First-principles data

Crystal & Space group & Case & Theory & Remark & Result \\
\hline
NH2 on Mo(111) & - & - & rev-vdW-DF2 & - & net Bader charge on the adsorbate -0.52 e; work function change on adsorption (one adsorbate per 1.2 nm²) -0.27 eV; highest harmonic wavenumber of the adsorbate 3417 cm-1 \\
Si-N bond scission by aqueous HF in Si(NH2)F2-NHSiH3 (a model cluster for Si3N4) & - & 3 further explicit waters, etchant at 1 mol/L, associative path & ωB97M-V/SMD//B3LYP-D4 & this method missed its lab check & electronic energy of the reactant complex relative to the separated reactants -28.5 kJ/mol; electronic energy of the first transition state relative to the separated reactants (Si-F forms and 4 H transfers) -18.8 kJ/mol; electronic energy of the first intermediate relative to the separated reactants (adduct) -116.1 kJ/mol; electronic energy of the second transition state relative to the separated reactants (Si-O forms) -86.2 kJ/mol; electronic energy of the second intermediate relative to the separated reactants (adduct) -108.5 kJ/mol; electronic energy of the third transition state relative to the separated reactants (3 H transfers) -80.4 kJ/mol \\
freestanding corundum-type Al2O3 (α phase, R-3c) nanosheet with (10-10) faces and a thickness of 8 cation layers & - & indexed on a 4.8 × 4.8 × 13.0 Å cell, 2×1 cell, bare, doped with 2 Mg for Al and 1 O vacancy per 123 Å² cell, dopants in the outermost cation layer & r²SCAN on r²SCAN+rVV10 geometries & the same calculation in r2SCAN+rVV10 missed its lab check & segregation energy from the film's middle (negative if favorable) -0.563 eV per Mg \\
MgO(100) (clean surface) & - & Si atom (bonded to N and 3 C) of intact adsorbed SiMe3(NMe2), coverage 0.71 per nm² & PBEsol ΔSCF on r²SCAN+rVV10 geometries & not checked against measurements & core-level Si 2p3/2 binding-energy shift (relative to Si bonded to N and 3 C in gaseous SiMe3(NMe2)) -0.17 eV \\
Si0.5Ge0.5(100), with OH on each dimer's Si and H on its Ge, on alternate sides of the row & - & reaction BuSH → SBu* + H* (by S-H scission, opening one of the surface's Si-Ge bonds; BuSH = butanethiol), 1.22 nm² cell & optB88-vdW//r²SCAN+rVV10 & r2SCAN+rVV10 missed its lab check on barriers; one random arrangement of the alloy & activation barrier (from the adsorbed state) 1.14 eV; transition-state energy (relative to the separated reactants) 0.37 eV \\
pristine α-Al2O3(0001) & - & reaction Al(CH3COO)2* + CH3COOH(g) → Al(CH3COO)3* + H* (on O) at a top Al atom (originally bonded to 3 O), 1.37 nm² cell & RPBE//r²SCAN+rVV10 & not checked against measurements; a state may be metastable & reaction energy of the ligand's uptake -1.60 eV \\
SrIrIn2 & Cmcm, no. 63 & r2SCAN structure, axes a < c < b & r²SCAN + SOC & - & ballistic conductance per area (across the (001) plane) 0.416 ×10¹⁵ S/m²; ballistic conductance per area (across the (100) plane) 0.482 ×10¹⁵ S/m²; ballistic conductance per area (across the (010) plane) 0.232 ×10¹⁵ S/m²; ballistic conductance per area (across the (110) plane) 0.459 ×10¹⁵ S/m²; ballistic conductance per area (across the (101) plane) 0.476 ×10¹⁵ S/m²; ballistic conductance per area (across the (011) plane) 0.381 ×10¹⁵ S/m² \\
TiN(111), with a full layer of O in the places of the next N, and H on one O in three & - & Al atom (bonded to 3 C, and to O of the surface) of intact adsorbed AlEt3, coverage 1.08 per nm² & PBEsol ΔSCF on r²SCAN+rVV10 geometries & not checked against measurements; an idealized termination & core-level Al 2p3/2 binding-energy shift (relative to Al bonded to 3 C in gaseous AlEt3, after adding the adsorbate-free surface's work function) -2.81 eV \\
amorphous SiO2 film surface with an areal OH density of 4.1/nm² & - & reaction MoOF4 → MoOF3* + F* at a full inhibitor layer of (dimethylamino)trimethylsilane (bound by SiMe3(NMe2) + H* → SiC3H9* + C2H7N; 2.8 per nm²), less one molecule per cell,, 1.45 nm² cell & optB88-vdW//r²SCAN+rVV10 & not checked against measurements; one patch of a glass that a learned potential made; the slab has a lower form & reaction energy (from the separated reactants to the adsorbed products) -0.76 eV \\
gaseous BClBr2 & - & name: dibromochloroborane & ωB97M-V//ωB97X-D3(BJ) & - & change in the cation's energy on relaxing from the neutral's geometry -0.35 eV; change in the anion's energy on relaxing from the neutral's geometry -0.54 eV \\
gaseous LaCp3 & - & name: tris(cyclopentadienyl)lanthanum & r²SCAN-D4//ωB97X-D3(BJ) & not checked against measurements & vertical ionization energy 7.07 eV; adiabatic ionization energy 7.06 eV; vertical electron affinity 0.41 eV; adiabatic electron affinity 0.62 eV; anion vertical detachment energy 0.52 eV \\
reaction Co(tmeda)Cl2* → CoCl2* + tmeda* on Si-terminated CoSi2(111) & - & tmeda: tetramethylethylenediamine & r²SCAN+rVV10//rev-vdW-DF2 & this method puts whole depositions too far uphill & reaction energy (each species adsorbed separately) -0.60 eV \\
aluminium arsenide & - & H_As center, charge +2, H relaxed off the site & r2SCAN & - & on-site force constant of H (softest direction) 1.7 eV/Å²; on-site force constant of H (intermediate direction) 2.1 eV/Å²; on-site force constant of H (stiffest direction) 2.4 eV/Å² \\
HfO2 & Pca21 & N on O's site, charge +2, spin 1/2, on the O site with 3 Hf at a mean 2.10 Å, about C1 symmetry, nucleus: N with 1 O at 1.39 Å and 2 Hf at 2.10 to 2.20 Å, part of the defect and with the most spin & r²SCAN on HSE06 geometries & the electron may be partly the host's own & quadrupole coupling eQVzz/h of ¹⁴N -7.10 MHz; net spin on the atom (in its Voronoi cell) 0.744 electrons \\
H interstitial within a freestanding 2H-WS2 monolayer & - & - & dielectric-dependent range-separated hybrid r²SCAN & depends on the cell's size; the same atoms are lower as another defect; such values missed their lab check & transition level above valence band (0/-1) 2.81 eV; transition level below conduction band (0/-1) 0.11 eV; transition level relative to the vacuum level (0/-1) -3.62 eV \\
amorphous indium gallium zinc oxide with an atomic ratio of In:Ga:Zn = 1:1:4 & - & mean spectrum of 8 random O atoms, defect-free, quenched sample 2, 1 eV broadening, energy scale calibrated to ZnO's measured peak & r²SCAN with a full core hole & such values missed their lab check; a learned potential made the glass & onset of the O K-edge absorption (where the cross-section reaches 0.25 Mb) 532.14 eV; centroid of the O K-edge absorption (over 528 to 548 eV) 538.53 eV; peak energy of the O K-edge absorption (the only peak) 534.5 eV \\
the reaction CCHCHC(O)CHC* → CHCHC* + CCHCO* on Ru(10-15) & - & - & harmonic transition-state theory on optB88-vdW//rev-vdW-DF2 & the same calculation in rev-vdW-DF2 missed its lab check on barriers & log10 of the forward rate constant in s⁻¹ (200 °C) 8.0; log10 of the forward rate constant in s⁻¹ (300 °C) 9.0; log10 of the forward rate constant in s⁻¹ (400 °C) 9.8; log10 of the backward rate constant in s⁻¹ (300 °C, per site at unit coverages) 4.9 \\
gas-phase DEA channel Sn(SH)4 + e⁻ → Sn(SH)3⁻ + SH & - & - & ωB97M-V//ωB97X-D3(BJ) & not checked against measurements & thermochemical threshold energy at 0 K -0.25 eV \\
Pd3Pb2As & Cmc21, no. 36 & r2SCAN structure, axes c < b < a & PBEsol & - & ballistic conductance per area (across the (001) plane) 0.319 ×10¹⁵ S/m²; ballistic conductance per area (across the (100) plane) 0.277 ×10¹⁵ S/m²; ballistic conductance per area (across the (010) plane) 0.308 ×10¹⁵ S/m²; ballistic conductance per area (across the (110) plane) 0.315 ×10¹⁵ S/m²; ballistic conductance per area (across the (101) plane) 0.311 ×10¹⁵ S/m²; ballistic conductance per area (across the (011) plane) 0.323 ×10¹⁵ S/m² \\
amorphous In-Ga-Zn oxide (In:Ga:Zn = 4:1:1) & - & 102 O atoms, defect-free, quenched sample 4 & LAK on r²SCAN geometries & such values missed their lab check; a learned potential made the glass & mean size of the quadrupole coupling C_Q of ¹⁷O (over all) 2.80 MHz; mean size of the quadrupole coupling C_Q of ¹⁷O (over the 25 bonded to 3 metals) 4.18 MHz; mean size of the quadrupole coupling C_Q of ¹⁷O (over the 77 bonded to 4 metals) 2.34 MHz \\
isolated Cu adatom on Cu(111) with 0.25 ML of Ir substituted into the surface layer & - & - & RPBE & not checked against measurements; the added element's arrangement is assumed & hopping diffusion barrier in the easiest direction 0.331 eV \\
HfF4(100) & - & reaction Hf(CH3)3* + F* + Al(CH3)3(g) → Hf(CH3)4* + AlF(CH3)2(g) at a top Hf atom (originally bonded to 6 F), 1.52 nm² cell & r²SCAN+rVV10 & not checked against measurements & reaction energy of the ligand's uptake 0.88 eV \\
gas-phase ligand exchange IrCp(CO)2 + AlCl3 → IrCl(CO)2 + AlCpCl2 & - & - & ωB97X-D3(BJ) & - & reaction entropy at 298 K and 1 bar 35.5 J/(mol K); zero-point contribution to the reaction enthalpy -1.1 kJ/mol \\
the gas-phase oxidative addition IrCl(CO)3 + SiH4 → IrH(SiH3)Cl(CO)3 & - & - & ωB97X-D3(BJ) & - & reaction entropy at 298 K and 1 bar -138.3 J/(mol K); zero-point contribution to the reaction enthalpy 8.8 kJ/mol \\
gaseous AsBr3⁺ & - & doublet, cation of: arsenic tribromide & ωB97X-D3(BJ) & - & Hirshfeld charge on the As atom 0.46 e; Hirshfeld charge on each Br atom 0.18 e; Hirshfeld spin population on the As atom 0.42; Hirshfeld spin population on each Br atom 0.19 \\
a-InGaZnO4 model prepared by cooling at 270 K/ps & - & Zn atom (bonded to 4 O; 3.60 Å from the defect) at interstitial H (charge -1; as a hydroxyl; nearest metals Zn at 2.4 Å, Zn at 2.5 Å, In at 2.7 Å, In at 2.8 Å and Ga at 3.2 Å) & HSE06 on r²SCAN geometries & such values missed their lab check; a learned potential made the glass; metals trap two of the electrons, and in HSE06 such forms are almost never as stable as charge +1 & quadrupole coupling C_Q of ⁶⁷Zn -31.3 MHz \\
rutile (titanium(IV) oxide) & - & Ag_i center & G0W0 from r²SCAN + r²SCAN relaxation energies & a lower state may be missing; less sure for a partly filled d or f shell; a charge may not be stable; the host's gap is unsure; the guest may have taken a host atom's site; not converged with the cell's size; not checked against measurements & transition level above valence band (+3/+2) 1.13 eV; transition level above valence band (+2/+1) 1.20 eV \\
tetragonal (P42/nmc) phase of ZrO2 doped with B on 12.5% of cation sites, with 3.12% of the O sites vacant for charge compensation & - & stress-free, one quasi-random Zr28B4O62 cell & HSE06 on r²SCAN+rVV10 geometries & not checked against measurements; the tetragonal cell is distorted, and is tetragonal only on average & calculated band gap (counting any defect levels) 5.18 eV \\
SiI3* → SiI2* + I* on the Si-terminated NbSi2(10-12) surface & - & - & RPBE//rev-vdW-DF2 & not checked against measurements; the surface itself rearranges & reaction energy (each species adsorbed separately) -0.54 eV \\
a (101) superlattice of rutile TiO2 and SnO2 & - & 2 and 1 cation planes in turn, stress-free, space group P21/c, the ideal rutile cell's axes & PBEsol & the same calculation in PBEsol on the r2SCAN+rVV10 structure missed its lab check; the rutile cell can't hold a distortion that may lower it & optical permittivity along a 5.60; optical permittivity along b 5.71; optical permittivity along c 6.68 \\
formation of [Y(C2H4NO2)(H2O)6]²⁺ and 2 H2O from [Y(H2O)8]³⁺ and C2H4NO2⁻ in aqueous solution & - & ligand, in any protonation state: glycinate & ωB97M-V/SMD//B3LYP-D4 with no outer waters & this method missed its lab check; the method's mean absolute error on like measurements is 8.1 log units & log10 of the binding constant at 25 °C 10.3; standard Gibbs energy of reaction at 25 °C -58.7 kJ/mol \\
SiClF2 on the Si-terminated C49-TiSi2(021) surface (a < c < b) & - & - & rev-vdW-DF2 & this method missed its lab check & formation energy (against HF(g), SiH4(g), HCl(g) and H2(g)) -4.03 eV \\